| Formula | System | Method | Remark | Stable charge with the Fermi level at the VBM of monoclinic HfO2 [e] | Stable charge with the Fermi level at the CBM of monoclinic HfO2 [e] |
|---|---|---|---|---|---|
| O vacancy near the interface of monoclinic HfO2 with its (001) face on amorphous SiO2 | 6.2 Å into the a-SiO2 from interface 1 | r2SCAN meta-GGA | one site in one model; shallow levels aren't counted; includes a wider rearrangement of the stack | 2 | 0.00 |